Relaxed structures from a DFT study of S at the Σ3 (111)[1-10] symmetric tilt grain boundary in bcc Mo

They can include metastable forms and reference structures, such as a clean host or a free molecule. Learned potentials proposed many of the starting structures, and made any amorphous part.

A periodic cell (120 Mo and 1 S atoms), relaxed in r2SCAN with the first 20 atoms held:
121
Lattice="8.9117 0 0 4.4559 7.7178 0 0 0 27.8113" pbc="T T T"
Mo 3.343 1.931 0.007
Mo 7.799 1.931 0.007
Mo 5.571 5.79 0.007
Mo 10.027 5.79 0.007
Mo 1.059 0.777 1.217
Mo 5.514 0.777 1.217
Mo 3.287 4.636 1.217
Mo 7.742 4.636 1.217
Mo 5.517 3.34 1.918
Mo 9.973 3.34 1.918
Mo 7.745 7.199 1.918
Mo 12.201 7.199 1.918
Mo 5.622 3.091 25.906
Mo 10.078 3.091 25.906
Mo 7.85 6.95 25.906
Mo 12.306 6.95 25.906
Mo 1.17 0.511 26.603
Mo 5.626 0.511 26.603
Mo 3.398 4.37 26.603
Mo 7.854 4.37 26.603
Mo 3.286 2.063 2.842
Mo 7.744 2.062 2.841
Mo 5.515 5.919 2.836
Mo 9.971 5.918 2.841
Mo 1.064 0.767 3.775
Mo 5.521 0.763 3.767
Mo 3.292 4.626 3.776
Mo 7.748 4.626 3.775
Mo 9.974 3.343 4.663
Mo 5.519 3.353 4.655
Mo 7.74 7.195 4.653
Mo 12.21 7.196 4.652
Mo 3.29 2.056 5.561
Mo 7.751 2.057 5.561
Mo 5.52 5.917 5.571
Mo 9.976 5.909 5.563
Mo 5.523 0.772 6.403
Mo 1.068 0.754 6.494
Mo 3.298 4.621 6.493
Mo 7.748 4.622 6.494
Mo 9.982 3.317 7.37
Mo 5.525 3.356 7.357
Mo 7.756 7.188 7.364
Mo 12.206 7.189 7.362
Mo 3.272 2.052 8.292
Mo 7.78 2.053 8.289
Mo 5.526 5.913 8.336
Mo 9.982 5.862 8.287
Mo 5.527 0.852 9.009
Mo 1.075 0.721 9.267
Mo 3.289 4.591 9.253
Mo 7.771 4.592 9.252
Mo 7.763 7.131 9.935
Mo 12.212 7.131 9.927
Mo 9.985 3.257 9.955
Mo 5.533 3.362 9.969
S 5.53 0.192 11.146
Mo 3.394 1.903 11.225
Mo 7.73 1.902 11.219
Mo 5.559 5.784 11.214
Mo 10.024 5.565 11.271
Mo 10.051 3.069 12.412
Mo 5.593 3.182 12.443
Mo 7.797 6.971 12.437
Mo 12.291 6.976 12.422
Mo 1.137 0.545 13.164
Mo 3.359 4.412 13.167
Mo 7.829 4.411 13.168
Mo 5.599 0.6 13.355
Mo 3.354 1.844 14.117
Mo 7.843 1.843 14.113
Mo 5.595 5.703 14.076
Mo 10.054 5.658 14.127
Mo 5.6 3.133 15.044
Mo 10.055 3.112 15.027
Mo 7.828 6.979 15.037
Mo 12.283 6.979 15.036
Mo 1.146 0.539 15.909
Mo 3.377 4.403 15.911
Mo 7.826 4.403 15.911
Mo 5.603 0.548 15.993
Mo 3.374 1.831 16.833
Mo 7.835 1.831 16.833
Mo 5.605 5.689 16.822
Mo 10.06 5.684 16.829
Mo 5.606 3.121 17.744
Mo 10.062 3.111 17.735
Mo 7.828 6.965 17.743
Mo 12.297 6.965 17.742
Mo 1.152 0.535 18.644
Mo 5.609 0.532 18.649
Mo 3.381 4.396 18.642
Mo 7.837 4.396 18.642
Mo 3.382 1.819 19.545
Mo 7.84 1.819 19.545
Mo 5.61 5.678 19.548
Mo 10.067 5.676 19.546
Mo 5.613 3.101 20.45
Mo 10.068 3.101 20.449
Mo 7.84 6.96 20.451
Mo 12.297 6.961 20.451
Mo 1.159 0.524 21.347
Mo 3.387 4.383 21.348
Mo 7.843 4.383 21.348
Mo 5.615 0.525 21.35
Mo 3.389 1.807 22.261
Mo 7.846 1.807 22.262
Mo 5.618 5.666 22.262
Mo 10.073 5.665 22.262
Mo 5.62 3.092 23.169
Mo 10.076 3.09 23.167
Mo 7.848 6.95 23.169
Mo 12.304 6.95 23.169
Mo 1.164 0.524 24.048
Mo 5.619 0.523 24.048
Mo 3.391 4.382 24.048
Mo 7.848 4.382 24.048
Mo 3.397 1.797 24.98
Mo 7.852 1.797 24.98
Mo 5.624 5.655 24.983
Mo 10.081 5.655 24.981

A periodic cell (120 Mo atoms), relaxed in r2SCAN with the first 20 atoms held:
120
Lattice="8.9117 0 0 4.4559 7.7178 0 0 0 27.8113" pbc="T T T"
Mo 3.343 1.931 0.007
Mo 7.799 1.931 0.007
Mo 5.571 5.79 0.007
Mo 10.027 5.79 0.007
Mo 1.059 0.777 1.217
Mo 5.514 0.777 1.217
Mo 3.287 4.636 1.217
Mo 7.742 4.636 1.217
Mo 5.517 3.34 1.918
Mo 9.973 3.34 1.918
Mo 7.745 7.199 1.918
Mo 12.201 7.199 1.918
Mo 5.622 3.091 25.906
Mo 10.078 3.091 25.906
Mo 7.85 6.95 25.906
Mo 12.306 6.95 25.906
Mo 1.17 0.511 26.603
Mo 5.626 0.511 26.603
Mo 3.398 4.37 26.603
Mo 7.854 4.37 26.603
Mo 3.285 2.064 2.853
Mo 7.74 2.064 2.852
Mo 5.513 5.923 2.853
Mo 9.968 5.923 2.853
Mo 1.06 0.771 3.786
Mo 5.516 0.771 3.786
Mo 3.288 4.63 3.786
Mo 7.744 4.63 3.786
Mo 5.513 3.349 4.675
Mo 9.969 3.349 4.675
Mo 7.741 7.208 4.675
Mo 12.197 7.208 4.675
Mo 3.285 2.063 5.591
Mo 7.741 2.063 5.591
Mo 5.513 5.922 5.591
Mo 9.969 5.922 5.591
Mo 1.057 0.775 6.509
Mo 5.513 0.775 6.509
Mo 3.285 4.635 6.509
Mo 7.741 4.635 6.509
Mo 5.516 3.341 7.397
Mo 9.971 3.341 7.397
Mo 7.744 7.2 7.397
Mo 12.199 7.2 7.397
Mo 3.285 2.062 8.332
Mo 7.741 2.062 8.332
Mo 5.513 5.921 8.332
Mo 9.969 5.921 8.332
Mo 1.062 0.764 9.258
Mo 5.518 0.765 9.258
Mo 3.29 4.623 9.258
Mo 7.746 4.623 9.258
Mo 5.514 3.341 9.97
Mo 9.97 3.342 9.97
Mo 7.742 7.201 9.97
Mo 12.198 7.201 9.97
Mo 3.337 1.936 11.184
Mo 7.793 1.936 11.184
Mo 5.565 5.794 11.185
Mo 10.021 5.794 11.185
Mo 5.619 3.099 12.398
Mo 10.076 3.099 12.398
Mo 7.848 6.957 12.397
Mo 12.303 6.957 12.398
Mo 1.162 0.532 13.106
Mo 5.618 0.532 13.106
Mo 3.39 4.391 13.107
Mo 7.846 4.391 13.106
Mo 3.394 1.808 14.036
Mo 7.85 1.808 14.036
Mo 5.622 5.667 14.036
Mo 10.078 5.667 14.036
Mo 5.62 3.098 14.971
Mo 10.076 3.098 14.971
Mo 7.848 6.957 14.971
Mo 12.304 6.957 14.971
Mo 1.167 0.52 15.857
Mo 5.623 0.52 15.857
Mo 3.395 4.379 15.857
Mo 7.851 4.379 15.857
Mo 3.396 1.806 16.77
Mo 7.851 1.806 16.77
Mo 5.623 5.665 16.77
Mo 10.079 5.665 16.77
Mo 5.623 3.093 17.689
Mo 10.079 3.093 17.689
Mo 7.851 6.952 17.689
Mo 12.307 6.952 17.689
Mo 1.168 0.517 18.596
Mo 5.624 0.517 18.596
Mo 3.396 4.376 18.596
Mo 7.852 4.376 18.596
Mo 3.396 1.804 19.502
Mo 7.852 1.804 19.502
Mo 5.624 5.663 19.502
Mo 10.08 5.663 19.502
Mo 5.625 3.088 20.411
Mo 10.08 3.088 20.411
Mo 7.853 6.947 20.41
Mo 12.308 6.947 20.411
Mo 1.169 0.515 21.315
Mo 5.625 0.515 21.315
Mo 3.397 4.374 21.315
Mo 7.853 4.374 21.315
Mo 3.398 1.798 22.235
Mo 7.853 1.798 22.235
Mo 5.625 5.657 22.235
Mo 10.081 5.657 22.235
Mo 5.626 3.085 23.146
Mo 10.082 3.085 23.146
Mo 7.854 6.944 23.146
Mo 12.31 6.944 23.146
Mo 1.168 0.518 24.034
Mo 5.624 0.518 24.034
Mo 3.396 4.377 24.034
Mo 7.852 4.377 24.034
Mo 3.399 1.794 24.968
Mo 7.855 1.794 24.968
Mo 5.627 5.653 24.968
Mo 10.083 5.653 24.968

A periodic cell (120 Mo atoms), relaxed in r2SCAN with the first 20 atoms held:
120
Lattice="8.9117 0 0 4.4559 7.7178 0 0 0 27.8113" pbc="T T T"
Mo 3.343 1.931 0.007
Mo 7.799 1.931 0.007
Mo 5.571 5.79 0.007
Mo 10.027 5.79 0.007
Mo 1.059 0.777 1.217
Mo 5.514 0.777 1.217
Mo 3.287 4.636 1.217
Mo 7.742 4.636 1.217
Mo 5.517 3.34 1.918
Mo 9.973 3.34 1.918
Mo 7.745 7.199 1.918
Mo 12.201 7.199 1.918
Mo 5.622 3.091 25.906
Mo 10.078 3.091 25.906
Mo 7.85 6.95 25.906
Mo 12.306 6.95 25.906
Mo 1.17 0.511 26.603
Mo 5.626 0.511 26.603
Mo 3.398 4.37 26.603
Mo 7.854 4.37 26.603
Mo 3.288 2.057 2.853
Mo 7.742 2.057 2.853
Mo 5.516 5.916 2.853
Mo 9.971 5.917 2.853
Mo 1.066 0.758 3.785
Mo 5.522 0.759 3.787
Mo 3.294 4.617 3.784
Mo 7.749 4.618 3.784
Mo 5.521 3.335 4.68
Mo 9.976 3.333 4.674
Mo 7.746 7.191 4.678
Mo 12.207 7.19 4.677
Mo 3.294 2.042 5.585
Mo 7.75 2.042 5.585
Mo 5.522 5.899 5.589
Mo 9.978 5.899 5.584
Mo 1.068 0.747 6.512
Mo 5.524 0.749 6.493
Mo 3.298 4.609 6.512
Mo 7.75 4.609 6.512
Mo 5.527 3.31 7.406
Mo 9.983 3.315 7.386
Mo 7.757 7.175 7.401
Mo 12.211 7.174 7.399
Mo 3.299 2.027 8.328
Mo 7.756 2.026 8.326
Mo 5.531 5.88 8.345
Mo 9.984 5.886 8.324
Mo 1.076 0.721 9.242
Mo 5.535 0.72 9.23
Mo 3.311 4.596 9.246
Mo 7.751 4.596 9.245
Mo 9.983 3.306 9.947
Mo 5.53 3.281 10.017
Mo 7.765 7.168 10.006
Mo 12.217 7.163 9.997
Mo 3.329 1.955 11.179
Mo 7.784 1.952 11.178
Mo 5.559 5.81 11.188
Mo 10.015 5.821 11.18
Mo 5.569 0.644 12.037
Mo 10.046 3.17 12.392
Mo 5.588 3.265 12.472
Mo 7.752 6.992 12.46
Mo 12.328 6.997 12.453
Mo 1.134 0.604 13.131
Mo 7.833 4.447 13.144
Mo 3.351 4.45 13.139
Mo 3.373 1.869 14.03
Mo 7.814 1.868 14.03
Mo 10.05 5.742 14.029
Mo 5.594 5.736 14.075
Mo 5.596 3.113 14.994
Mo 10.055 3.149 14.983
Mo 7.852 7.028 14.994
Mo 12.257 7.026 14.994
Mo 1.144 0.578 15.866
Mo 5.601 0.569 15.87
Mo 3.369 4.43 15.867
Mo 7.832 4.43 15.867
Mo 3.369 1.857 16.776
Mo 7.838 1.857 16.775
Mo 5.604 5.711 16.773
Mo 10.059 5.704 16.775
Mo 5.605 3.14 17.699
Mo 10.061 3.135 17.688
Mo 7.829 6.991 17.698
Mo 12.294 6.991 17.697
Mo 1.152 0.552 18.605
Mo 5.609 0.555 18.585
Mo 3.382 4.416 18.605
Mo 7.833 4.416 18.605
Mo 3.383 1.837 19.503
Mo 7.838 1.837 19.503
Mo 5.61 5.697 19.51
Mo 10.066 5.698 19.504
Mo 5.612 3.111 20.414
Mo 10.068 3.117 20.412
Mo 7.845 6.98 20.413
Mo 12.291 6.979 20.413
Mo 1.159 0.539 21.319
Mo 5.614 0.539 21.324
Mo 3.387 4.398 21.319
Mo 7.843 4.398 21.319
Mo 3.388 1.818 22.239
Mo 7.846 1.818 22.238
Mo 5.617 5.676 22.235
Mo 10.073 5.675 22.238
Mo 5.619 3.101 23.149
Mo 10.075 3.1 23.149
Mo 12.304 6.958 23.15
Mo 7.847 6.958 23.15
Mo 1.163 0.529 24.035
Mo 5.619 0.529 24.032
Mo 3.391 4.389 24.036
Mo 7.846 4.389 24.036
Mo 3.397 1.8 24.969
Mo 7.851 1.8 24.969
Mo 5.625 5.66 24.971
Mo 10.08 5.659 24.969

A periodic cell (120 Mo atoms), relaxed in r2SCAN with the first 20 atoms held:
120
Lattice="8.9117 0 0 4.4559 7.7178 0 0 0 27.8113" pbc="T T T"
Mo 3.343 1.931 0.007
Mo 7.799 1.931 0.007
Mo 5.571 5.79 0.007
Mo 10.027 5.79 0.007
Mo 1.059 0.777 1.217
Mo 5.514 0.777 1.217
Mo 3.287 4.636 1.217
Mo 7.742 4.636 1.217
Mo 5.517 3.34 1.918
Mo 9.973 3.34 1.918
Mo 7.745 7.199 1.918
Mo 12.201 7.199 1.918
Mo 5.622 3.091 25.906
Mo 10.078 3.091 25.906
Mo 7.85 6.95 25.906
Mo 12.306 6.95 25.906
Mo 1.17 0.511 26.603
Mo 5.626 0.511 26.603
Mo 3.398 4.37 26.603
Mo 7.854 4.37 26.603
Mo 3.277 2.058 2.846
Mo 7.732 2.058 2.847
Mo 5.505 5.917 2.842
Mo 9.961 5.917 2.838
Mo 1.047 0.759 3.77
Mo 5.502 0.761 3.776
Mo 3.277 4.619 3.774
Mo 7.728 4.619 3.774
Mo 5.494 3.335 4.663
Mo 9.952 3.344 4.657
Mo 7.731 7.19 4.656
Mo 12.171 7.189 4.658
Mo 3.267 2.046 5.562
Mo 7.713 2.044 5.563
Mo 5.488 5.897 5.566
Mo 9.947 5.901 5.557
Mo 1.028 0.753 6.424
Mo 5.484 0.753 6.498
Mo 3.257 4.609 6.492
Mo 7.707 4.609 6.486
Mo 5.48 3.312 7.387
Mo 9.941 3.33 7.353
Mo 7.73 7.18 7.366
Mo 12.145 7.171 7.383
Mo 3.27 2.033 8.306
Mo 7.67 2.031 8.291
Mo 5.464 5.871 8.287
Mo 9.926 5.893 8.287
Mo 1.021 0.747 8.995
Mo 3.245 4.582 9.223
Mo 7.708 4.602 9.176
Mo 5.466 0.737 9.284
Mo 9.918 3.336 9.99
Mo 5.463 3.36 10.043
Mo 7.705 7.109 10
Mo 12.107 7.096 10.028
Mo 7.695 2.103 11.046
Mo 5.538 5.792 11.126
Mo 9.964 5.787 11.132
Mo 3.286 1.97 11.182
Mo 0.926 0.662 11.376
Mo 5.609 2.961 12.495
Mo 10.113 3.21 12.493
Mo 8.007 7.151 12.485
Mo 12.062 7.207 12.568
Mo 3.472 4.505 13.064
Mo 7.856 4.479 13.062
Mo 1.328 0.548 13.631
Mo 7.941 1.889 14.047
Mo 5.669 5.668 14.037
Mo 10.14 5.711 14.069
Mo 3.488 1.917 14.153
Mo 5.683 3.146 15.017
Mo 10.136 3.186 15.054
Mo 7.965 6.969 15.065
Mo 12.358 6.986 15.074
Mo 5.689 0.569 15.879
Mo 3.452 4.438 15.908
Mo 7.901 4.422 15.892
Mo 1.223 0.563 16.066
Mo 3.462 1.859 16.836
Mo 7.895 1.861 16.817
Mo 5.684 5.691 16.828
Mo 10.14 5.71 16.836
Mo 5.673 3.131 17.732
Mo 10.128 3.147 17.743
Mo 7.914 6.98 17.745
Mo 12.349 6.982 17.751
Mo 5.671 0.555 18.613
Mo 3.445 4.412 18.642
Mo 7.895 4.412 18.639
Mo 1.212 0.55 18.673
Mo 3.437 1.834 19.541
Mo 7.889 1.836 19.54
Mo 5.666 5.69 19.546
Mo 10.12 5.695 19.547
Mo 5.659 3.111 20.443
Mo 10.114 3.12 20.448
Mo 7.895 6.975 20.451
Mo 12.335 6.976 20.452
Mo 3.427 4.395 21.348
Mo 7.881 4.395 21.349
Mo 1.198 0.536 21.355
Mo 5.654 0.537 21.351
Mo 3.422 1.817 22.261
Mo 7.877 1.817 22.261
Mo 5.65 5.673 22.262
Mo 10.105 5.674 22.266
Mo 5.645 3.098 23.17
Mo 10.101 3.099 23.17
Mo 7.872 6.955 23.17
Mo 12.328 6.955 23.17
Mo 1.182 0.528 24.048
Mo 5.638 0.529 24.045
Mo 3.411 4.386 24.048
Mo 7.865 4.386 24.048
Mo 3.407 1.799 24.981
Mo 7.863 1.799 24.98
Mo 5.634 5.659 24.982
Mo 10.091 5.659 24.981

A periodic cell (120 Mo atoms), relaxed in r2SCAN with the first 20 atoms held:
120
Lattice="8.9117 0 0 4.4559 7.7178 0 0 0 27.8113" pbc="T T T"
Mo 3.343 1.931 0.007
Mo 7.799 1.931 0.007
Mo 5.571 5.79 0.007
Mo 10.027 5.79 0.007
Mo 1.059 0.777 1.217
Mo 5.514 0.777 1.217
Mo 3.287 4.636 1.217
Mo 7.742 4.636 1.217
Mo 5.517 3.34 1.918
Mo 9.973 3.34 1.918
Mo 7.745 7.199 1.918
Mo 12.201 7.199 1.918
Mo 5.622 3.091 25.906
Mo 10.078 3.091 25.906
Mo 7.85 6.95 25.906
Mo 12.306 6.95 25.906
Mo 1.17 0.511 26.603
Mo 5.626 0.511 26.603
Mo 3.398 4.37 26.603
Mo 7.854 4.37 26.603
Mo 3.285 2.064 2.853
Mo 7.741 2.063 2.852
Mo 5.513 5.923 2.853
Mo 9.969 5.922 2.852
Mo 1.06 0.771 3.787
Mo 5.516 0.771 3.787
Mo 3.288 4.63 3.787
Mo 7.744 4.63 3.787
Mo 5.514 3.348 4.675
Mo 9.97 3.348 4.675
Mo 7.742 7.207 4.675
Mo 12.197 7.207 4.675
Mo 3.285 2.063 5.591
Mo 7.741 2.063 5.591
Mo 5.513 5.922 5.591
Mo 9.969 5.922 5.591
Mo 1.058 0.775 6.509
Mo 5.513 0.775 6.509
Mo 3.286 4.634 6.509
Mo 7.741 4.634 6.509
Mo 5.516 3.34 7.397
Mo 9.972 3.341 7.397
Mo 7.744 7.199 7.397
Mo 12.2 7.199 7.397
Mo 3.286 2.061 8.332
Mo 7.742 2.061 8.333
Mo 5.514 5.92 8.332
Mo 9.97 5.92 8.332
Mo 1.063 0.764 9.259
Mo 5.519 0.764 9.259
Mo 3.291 4.623 9.258
Mo 7.747 4.622 9.258
Mo 5.515 3.341 9.97
Mo 9.972 3.341 9.969
Mo 7.744 7.2 9.97
Mo 12.199 7.199 9.97
Mo 3.338 1.938 11.186
Mo 7.794 1.937 11.187
Mo 5.566 5.797 11.186
Mo 10.021 5.797 11.186
Mo 5.619 3.103 12.398
Mo 10.074 3.103 12.398
Mo 7.847 6.963 12.398
Mo 12.302 6.962 12.399
Mo 1.161 0.536 13.108
Mo 5.617 0.537 13.108
Mo 3.389 4.395 13.107
Mo 7.845 4.395 13.108
Mo 3.394 1.813 14.037
Mo 7.849 1.812 14.037
Mo 5.622 5.671 14.037
Mo 10.077 5.671 14.037
Mo 5.619 3.103 14.972
Mo 10.075 3.103 14.972
Mo 7.847 6.961 14.972
Mo 12.303 6.961 14.973
Mo 1.167 0.524 15.858
Mo 5.623 0.524 15.858
Mo 3.395 4.383 15.858
Mo 7.851 4.383 15.859
Mo 3.395 1.811 16.771
Mo 7.851 1.811 16.771
Mo 5.623 5.67 16.771
Mo 10.079 5.67 16.771
Mo 5.623 3.097 17.69
Mo 10.079 3.097 17.69
Mo 7.851 6.956 17.69
Mo 12.307 6.956 17.69
Mo 1.167 0.521 18.597
Mo 5.623 0.521 18.597
Mo 3.395 4.38 18.596
Mo 7.851 4.38 18.597
Mo 3.396 1.808 19.503
Mo 7.852 1.808 19.503
Mo 5.624 5.667 19.503
Mo 10.08 5.667 19.503
Mo 5.624 3.092 20.411
Mo 10.08 3.092 20.411
Mo 7.852 6.95 20.411
Mo 12.308 6.95 20.411
Mo 1.169 0.518 21.316
Mo 5.625 0.518 21.316
Mo 3.397 4.377 21.316
Mo 7.853 4.377 21.316
Mo 3.397 1.801 22.236
Mo 7.853 1.801 22.236
Mo 5.625 5.66 22.236
Mo 10.081 5.66 22.236
Mo 5.626 3.087 23.147
Mo 10.082 3.087 23.147
Mo 7.854 6.946 23.147
Mo 12.31 6.946 23.147
Mo 1.168 0.52 24.034
Mo 5.624 0.52 24.034
Mo 3.396 4.379 24.034
Mo 7.852 4.379 24.034
Mo 3.399 1.795 24.968
Mo 7.855 1.795 24.968
Mo 5.627 5.654 24.968
Mo 10.083 5.654 24.968

A slab (120 Mo and 1 S atoms), relaxed in r2SCAN with the first 20 atoms held:
121
Lattice="8.9117 0 0 4.4559 7.7178 0 0 0 39.11" pbc="T T F"
Mo 5.629 3.098 18.113
Mo 10.085 3.098 18.113
Mo 7.857 6.957 18.113
Mo 12.313 6.957 18.113
Mo 1.177 0.522 18.783
Mo 5.633 0.522 18.783
Mo 3.405 4.381 18.783
Mo 7.861 4.381 18.783
Mo 3.335 1.945 20.019
Mo 7.791 1.945 20.019
Mo 5.563 5.804 20.019
Mo 10.019 5.804 20.019
Mo 1.04 0.786 21.205
Mo 5.496 0.786 21.205
Mo 3.268 4.644 21.205
Mo 7.724 4.644 21.205
Mo 5.498 3.351 21.928
Mo 9.954 3.351 21.928
Mo 7.726 7.21 21.928
Mo 12.182 7.21 21.928
S 0.419 0.077 5.505
Mo 3.414 1.809 6.5
Mo 7.881 1.835 6.482
Mo 10.047 5.635 6.473
Mo 5.67 5.659 6.483
Mo 5.642 3.094 7.209
Mo 10.113 3.139 7.24
Mo 7.914 6.947 7.236
Mo 12.218 6.893 7.187
Mo 1.208 0.536 7.925
Mo 5.646 0.543 7.964
Mo 3.438 4.374 7.963
Mo 7.849 4.369 7.953
Mo 7.865 1.793 8.946
Mo 5.625 5.673 8.946
Mo 3.412 1.809 8.95
Mo 10.085 5.662 8.953
Mo 10.092 3.088 9.848
Mo 7.86 6.954 9.847
Mo 12.321 6.952 9.844
Mo 5.641 3.094 9.853
Mo 1.179 0.52 10.792
Mo 5.638 0.522 10.788
Mo 3.41 4.382 10.788
Mo 7.861 4.379 10.787
Mo 3.406 1.806 11.692
Mo 7.867 1.806 11.69
Mo 5.636 5.67 11.69
Mo 10.091 5.667 11.689
Mo 5.635 3.09 12.612
Mo 10.091 3.093 12.613
Mo 7.864 6.95 12.614
Mo 12.315 6.948 12.613
Mo 1.179 0.518 13.514
Mo 5.636 0.519 13.513
Mo 3.409 4.376 13.512
Mo 7.862 4.376 13.511
Mo 3.407 1.802 14.421
Mo 7.864 1.802 14.42
Mo 5.635 5.661 14.42
Mo 10.09 5.66 14.423
Mo 5.635 3.09 15.324
Mo 10.091 3.09 15.322
Mo 7.864 6.948 15.322
Mo 12.32 6.949 15.323
Mo 1.177 0.525 16.219
Mo 5.632 0.525 16.22
Mo 3.404 4.383 16.22
Mo 7.859 4.383 16.219
Mo 3.407 1.801 17.155
Mo 7.863 1.802 17.155
Mo 5.635 5.661 17.155
Mo 10.091 5.661 17.153
Mo 3.266 2.073 22.866
Mo 7.722 2.073 22.866
Mo 5.494 5.932 22.866
Mo 9.95 5.932 22.866
Mo 1.042 0.782 23.8
Mo 5.497 0.782 23.8
Mo 3.269 4.641 23.8
Mo 7.725 4.641 23.799
Mo 5.494 3.359 24.684
Mo 9.95 3.359 24.684
Mo 7.722 7.218 24.684
Mo 12.177 7.218 24.684
Mo 3.266 2.071 25.587
Mo 7.722 2.071 25.587
Mo 5.494 5.93 25.587
Mo 9.95 5.929 25.587
Mo 1.039 0.783 26.494
Mo 5.495 0.783 26.494
Mo 3.267 4.642 26.494
Mo 7.723 4.642 26.494
Mo 5.495 3.357 27.411
Mo 9.951 3.357 27.411
Mo 7.723 7.216 27.411
Mo 12.179 7.216 27.411
Mo 3.267 2.071 28.325
Mo 7.723 2.071 28.325
Mo 5.495 5.93 28.325
Mo 9.95 5.93 28.324
Mo 1.039 0.782 29.259
Mo 5.495 0.782 29.259
Mo 3.267 4.641 29.259
Mo 7.723 4.641 29.259
Mo 5.495 3.355 30.152
Mo 9.951 3.355 30.152
Mo 7.723 7.214 30.152
Mo 12.179 7.214 30.152
Mo 3.267 2.066 31.158
Mo 7.723 2.066 31.158
Mo 5.495 5.925 31.158
Mo 9.951 5.925 31.158
Mo 1.039 0.782 31.882
Mo 5.495 0.782 31.882
Mo 3.267 4.641 31.882
Mo 7.723 4.641 31.882
Mo 5.495 3.349 32.606
Mo 9.951 3.349 32.606
Mo 7.723 7.208 32.606
Mo 12.179 7.208 32.606

A slab (119 Mo and 1 S atoms), relaxed in r2SCAN with the first 20 atoms held:
120
Lattice="8.9117 0 0 4.4559 7.7178 0 0 0 39.11" pbc="T T F"
Mo 5.629 3.098 18.113
Mo 10.085 3.098 18.113
Mo 7.857 6.957 18.113
Mo 12.313 6.957 18.113
Mo 1.177 0.522 18.783
Mo 5.633 0.522 18.783
Mo 3.405 4.381 18.783
Mo 7.861 4.381 18.783
Mo 3.335 1.945 20.019
Mo 7.791 1.945 20.019
Mo 5.563 5.804 20.019
Mo 10.019 5.804 20.019
Mo 1.04 0.786 21.205
Mo 5.496 0.786 21.205
Mo 3.268 4.644 21.205
Mo 7.724 4.644 21.205
Mo 5.498 3.351 21.928
Mo 9.954 3.351 21.928
Mo 7.726 7.21 21.928
Mo 12.182 7.21 21.928
Mo 3.405 1.798 6.501
Mo 7.861 1.798 6.501
Mo 5.633 5.657 6.501
Mo 10.089 5.657 6.501
Mo 5.633 3.089 7.222
Mo 10.089 3.089 7.222
Mo 7.861 6.948 7.222
Mo 12.317 6.948 7.222
Mo 1.178 0.515 7.931
Mo 5.634 0.515 7.931
Mo 3.406 4.374 7.931
Mo 7.862 4.374 7.931
Mo 3.406 1.803 8.953
Mo 7.862 1.803 8.953
Mo 5.634 5.662 8.953
Mo 10.09 5.662 8.953
Mo 5.634 3.089 9.841
Mo 10.09 3.089 9.841
Mo 7.862 6.947 9.841
Mo 12.318 6.947 9.841
Mo 1.178 0.518 10.788
Mo 5.634 0.518 10.788
Mo 3.406 4.377 10.788
Mo 7.862 4.377 10.788
Mo 3.406 1.805 11.69
Mo 7.862 1.805 11.69
Mo 5.634 5.664 11.69
Mo 10.09 5.664 11.69
Mo 5.634 3.088 12.614
Mo 10.09 3.088 12.614
Mo 7.862 6.947 12.614
Mo 12.318 6.947 12.614
Mo 1.179 0.516 13.509
Mo 5.635 0.516 13.509
Mo 3.406 4.375 13.509
Mo 7.862 4.374 13.509
Mo 3.407 1.801 14.42
Mo 7.863 1.801 14.42
Mo 5.635 5.659 14.42
Mo 10.091 5.66 14.42
Mo 5.635 3.089 15.319
Mo 10.091 3.089 15.32
Mo 7.863 6.948 15.32
Mo 12.319 6.948 15.32
Mo 1.176 0.524 16.22
Mo 5.632 0.524 16.221
Mo 3.404 4.383 16.221
Mo 7.86 4.383 16.221
Mo 3.407 1.801 17.153
Mo 7.863 1.801 17.153
Mo 5.635 5.66 17.153
Mo 10.091 5.661 17.153
Mo 3.264 2.072 22.863
Mo 7.723 2.071 22.863
Mo 5.494 5.934 22.865
Mo 9.949 5.932 22.867
Mo 1.041 0.782 23.796
Mo 5.497 0.78 23.794
Mo 3.268 4.64 23.794
Mo 7.727 4.64 23.794
Mo 5.494 3.357 24.672
Mo 9.95 3.354 24.685
Mo 7.719 7.218 24.684
Mo 12.18 7.218 24.684
Mo 3.274 2.074 25.584
Mo 7.714 2.074 25.584
Mo 5.494 5.923 25.581
Mo 9.95 5.931 25.584
Mo 1.039 0.78 26.505
Mo 5.495 0.784 26.494
Mo 3.268 4.641 26.496
Mo 7.722 4.641 26.497
Mo 5.495 3.358 27.426
Mo 9.951 3.362 27.397
Mo 7.723 7.211 27.402
Mo 12.178 7.211 27.402
Mo 3.276 2.081 28.327
Mo 7.713 2.081 28.328
Mo 5.494 5.909 28.345
Mo 9.95 5.931 28.334
Mo 1.039 0.801 29.234
Mo 5.495 0.78 29.259
Mo 3.259 4.648 29.263
Mo 7.73 4.648 29.263
Mo 9.95 3.359 30.148
Mo 7.709 7.215 30.15
Mo 12.192 7.215 30.15
Mo 5.495 3.327 30.216
Mo 3.243 2.046 31.064
Mo 7.747 2.046 31.064
Mo 5.495 5.99 31.079
Mo 9.951 5.958 31.092
Mo 5.495 0.729 31.845
Mo 1.039 0.802 31.877
Mo 3.233 4.627 31.876
Mo 7.756 4.627 31.877
Mo 9.951 3.374 32.615
Mo 7.711 7.275 32.609
Mo 12.19 7.275 32.608
S 5.495 4.072 32.668
